With r2SCAN+rVV10 with HSE06 band edges, we obtain for 1L-PtO2/1L-HfNCl a CBO (PtO2 − HfNCl) of -0.738 eV.
With r2SCAN+rVV10 with HSE06 band edges, we obtain for WSeS on Mo0.75W0.25S2 a CBO (WSeS − Mo0.75W0.25S2) of 0.077 eV.
With r2SCAN+rVV10 with HSE06 band edges, we obtain for 1L-WTe2/1L-MoS2 a CBO (WTe2 − MoS2) of 0.517 eV.
Calculations on 1L-SnSe2/1L-MoSi2N4 with r2SCAN+rVV10 with HSE06 band edges yield a CBO (SnSe2 − MoSi2N4) of -1.450 eV.
Calculations on 1L-MoTe2/1L-PtSeTe with r2SCAN+rVV10 with HSE06 band edges yield a CBO (MoTe2 − PtSeTe) of -0.065 eV.
With r2SCAN+rVV10 with HSE06 band edges, we obtain for GaSe on PbFI a CBO (GaSe − PbFI) of 0.865 eV.
With r2SCAN+rVV10 with HSE06 band edges, we obtain for SnSe2 on WSe2 a CBO (SnSe2 − WSe2) of -1.494 eV.
Calculations on 1L-In2Se3-oct/1L-MoTe2 with r2SCAN+rVV10 with HSE06 band edges (remark: unreliable, as it has next to no gap) yield a CBO (In2Se3-oct − MoTe2) of -1.152 eV.
Calculations on WSi2N4 on phosphorene with r2SCAN+rVV10 with HSE06 band edges yield a CBO (WSi2N4 − phosphorene) of 0.851 eV.
With r2SCAN+rVV10 with HSE06 band edges, we obtain for 1L-GeH/1L-MgPSe3 a CBO (GeH − MgPSe3) of 0.394 eV.
With r2SCAN+rVV10 with HSE06 band edges, we obtain for 1L-MoSeS/1L-ZrSe2 a CBO (MoSeS − ZrSe2) of 0.544 eV.
With r2SCAN+rVV10 with HSE06 band edges, we obtain for 1L-GaSe/1L-PtO2 a CBO (GaSe − PtO2) of 1.349 eV.
Calculations on Sb2Te3 on BiOI with r2SCAN+rVV10 with HSE06 band edges yield a CBO (Sb2Te3 − BiOI) of 0.356 eV.
Calculations on 1L-InSe/1L-GaSe with r2SCAN+rVV10 with HSE06 band edges yield a CBO (InSe − GaSe) of -0.701 eV.
With r2SCAN+rVV10 with HSE06 band edges, we obtain for 1L-GeS/1L-PdS2 a CBO (GeS − PdS2) of 0.817 eV.
Calculations on ZrSe2 on WTeS with r2SCAN+rVV10 with HSE06 band edges yield a CBO (ZrSe2 − WTeS) of -0.514 eV.
With r2SCAN+rVV10 with HSE06 band edges, we obtain for 1L-HfSeS/1L-MoSi2N4 a CBO (HfSeS − MoSi2N4) of -1.175 eV.
Calculations on 1L-Mo0.25W0.75Se2/1L-HfS2 with r2SCAN+rVV10 with HSE06 band edges yield a CBO (Mo0.25W0.75Se2 − HfS2) of 1.228 eV.
Calculations on 1L-PtSTe/1L-MoTe2 with r2SCAN+rVV10 with HSE06 band edges yield a CBO (PtSTe − MoTe2) of -0.048 eV.
Calculations on 1L-WTeSe/1L-MoS2 with r2SCAN+rVV10 with HSE06 band edges yield a CBO (WTeSe − MoS2) of 0.245 eV.
Calculations on 1L-MoTe2/1L-ZrSe3 with r2SCAN+rVV10 with HSE06 band edges yield a CBO (MoTe2 − ZrSe3) of 0.816 eV.
With r2SCAN+rVV10 with HSE06 band edges, we obtain for 1L-GaS/1L-PbFI a CBO (GaS − PbFI) of 0.634 eV.
With r2SCAN+rVV10 with HSE06 band edges, we obtain for 1L-PtSSe/1L-PbFI a CBO (PtSSe − PbFI) of 0.313 eV.
With r2SCAN+rVV10 with HSE06 band edges, we obtain for 1L-ZrSe2/1L-PtTeS a CBO (ZrSe2 − PtTeS) of 0.287 eV.
Calculations on 1L-MoO3/1L-GaSe with r2SCAN+rVV10 with HSE06 band edges (remark: unreliable, as it has next to no gap) yield a CBO (MoO3 − GaSe) of -2.316 eV.
Calculations on 1L-PdS2/1L-PtSeTe with r2SCAN+rVV10 with HSE06 band edges yield a CBO (PdS2 − PtSeTe) of -0.236 eV.
Calculations on 1L-HfSe3/1L-PtSe2 with r2SCAN+rVV10 with HSE06 band edges yield a CBO (HfSe3 − PtSe2) of -0.569 eV.
With r2SCAN+rVV10 with HSE06 band edges, we obtain for 1L-HfS2/1L-WSi2N4 a CBO (HfS2 − WSi2N4) of -1.947 eV.
With r2SCAN+rVV10 with HSE06 band edges, we obtain for 1L-PtTeS/1L-ZrS2 a CBO (PtTeS − ZrS2) of -0.257 eV.
With r2SCAN+rVV10 with HSE06 band edges, we obtain for 1L-GeH/1L-SiH a CBO (GeH − SiH) of -0.510 eV.
With r2SCAN+rVV10 with HSE06 band edges, we obtain for 1L-MoTe2/1L-CdPSe3 a CBO (MoTe2 − CdPSe3) of 0.149 eV.
Calculations on PdS2 on CdI2 with r2SCAN+rVV10 with HSE06 band edges yield a CBO (PdS2 − CdI2) of -0.413 eV.